Calculated properties

HSE06 predicts that CaCu3Si2Ge2O12 (C2/m, No. 12) has an average distance from Ge to its 6 nearest neighbors of 1.888 angstrom and an average distance from Si to its 6 nearest neighbors of 1.811 angstrom. r2SCAN+SOC gives a Sc_Ta center in Ta2VRh (P42/mmc, No. 131) (1-in-16 replacement) (remark: doubtful: it includes the strain energy of another functional's geometry) an energy of substitution of 0.36 eV. HSE06 predicts that a neutral Hf-on-Co antisite in Co2HfCSi (Cmcm) (30-atom cell, from the pure elements) (remark: doubtful: it includes the strain energy of another functional's geometry) has an E_form of 1.11 eV. r2SCAN+D3(BJ) predicts that CuZnBi (Cmcm, No. 63) has a near-Fermi-level density of states (DOS, window half-width ≈ 0.2 eV) of 0.260 states/eV per atom. HSE06 predicts that the Zn3SeTe2 (10-10) surface (P63mc, No. 186) (film thickness 10.9 Å) has an electron affinity χ of 3.47 eV. rVV10 gives a neutral In vacancy (site 2 of 7) in In7GaTe2Se6 (Pm) (32-atom cell) (remark: doubtful) a total spin magnetic moment of the cell of 0.308 μB and a largest local spin magnetic moment μ_spin of 0.030 μB. PBEsol gives a Bi_Te center (site 1 of 2) in ordered BeSe0.25Te0.75 (P-4m2, No. 115) (1-in-24 replacement) (remark: doubtful) an energy of substitution of 2.39 eV. r²SCAN gives Ti4Pd4Zn (I4/mmm, No. 139) a cell parameter a of 8.464 angstrom, a c lattice constant of 3.836 angstrom, a density ρ of 8.249 g cm⁻³, an average distance from each atom to its closest neighbor of 2.750 angstrom and a shortest interatomic contact of 2.748 angstrom. MS0 predicts that Sc2SnN (P63/mmc, No. 194) (remark: doubtful: it includes the strain energy of another functional's geometry) has a ΔEf of -1.36 eV per atom. HSEsol gives a V_O^{0} center (next to 1 Pt and 2 Sn) in a sheet of SnPtO4 (36 atoms/cell) (remark: doubtful) a valence band maximum below the vacuum level of 7.94 eV. PBEsol predicts that the (010) surface of V3C2 (Cmcm) (9.3 Å film) has a near-Fermi-level density of states (DOS, window half-width ≈ 0.2 eV) of 0.684 states/eV per atom. HSE06 gives ordered Mo0.5W1.5Ru5Cu (Imm2, No. 44) a near-Fermi-level density of states (DOS, window half-width ≈ 0.4 eV) of 0.541 states/eV per atom and a ΔH_mix relative to W2Ru5Cu (Amm2) and Mo2Ru5Cu (Amm2) of 0.147 meV atom⁻¹.